Compound	Symmetry	Functional	Distance to the next valence band [eV]
monoclinic Cs₃La₂YSe₆	C2/m, monoclinic	r2SCAN+rVV10	0.00